When a neutral native Al interstitial in AlInO3 (space group P63/mmc) (30-atom cell, from the pure elements) is calculated with PBEsol+D3(BJ) (remark: doubtful: it includes the strain energy of another functional's geometry), the defect formation energy is 3.83 eV.
When a neutral H interstitial in Sc7Cl10 (space group C2/m) (51-atom cell, Cl-rich) is calculated with DFT-r2SCAN, the defect formation energy is -1.22 eV.
When a neutral Cs antisite on the Rb site in AgCs2F6Rb (space group Fm-3m) (40-atom cell, from the pure elements) is calculated with DFT-PBEsol, the defect formation energy is 0.17 eV.
We ran DFT-PBEsol on a neutral As antisite on the In site in AlAs3GaIn (space group P3m1) (24-atom cell, from the pure elements) and found that its defect formation energy is 1.42 eV.
When a neutral Ti vacancy in TiNbCo4 (space group F-43m) (24-atom cell, from the pure elements) is calculated with DFT-r2SCAN (remark: doubtful: it includes the strain energy of another functional's geometry), the defect formation energy is 2.43 eV.
When a neutral Bi-on-Te antisite (site 7 of 9) in a sheet of Bi5SbTe9 (30-atom cell, from the pure elements) is calculated with DFT-r2SCAN, the defect formation energy is 1.28 eV.
We ran DFT-r2SCAN on a neutral Zn-site vacancy (site 2 of 2) in HfO6SnZn2 (space group R3) (40-atom cell, from the pure elements) (remark: doubtful: it includes the strain energy of another functional's geometry) and found that its defect formation energy is 5.95 eV.
We ran PBE+D3(BJ) on a neutral S antisite on the Mo site in Mo2NbS8Sn (space group P-6m2) (36-atom cell, from the pure elements) and found that its defect formation energy is 5.51 eV.
When a neutral Ge vacancy (next to 4 Si) in Ge2Si (space group I-4m2) (30-atom cell, Si-rich) is calculated with PET-OMAD-S (machine-learned potential), the defect formation energy is 3.10 eV.
When a neutral O-site vacancy in alpha-quartz GeO2 (27-atom cell, Ge-rich) is calculated with PBEsol+D3(BJ) (remark: doubtful: it includes the strain energy of another functional's geometry), the defect formation energy is 0.71 eV.
We ran PBEsol+D3(BJ) on a neutral Se-site vacancy (site 4 of 5) in CdSe5Zn4 (space group Cm) (30-atom cell, from the pure elements) (remark: doubtful: it includes the strain energy of another functional's geometry) and found that its defect formation energy is 3.92 eV.
When a neutral Ti-site vacancy in HfO4Ti (space group I-4m2) (30-atom cell, from the pure elements) is calculated with DFT-r2SCAN, the defect formation energy is 17.20 eV.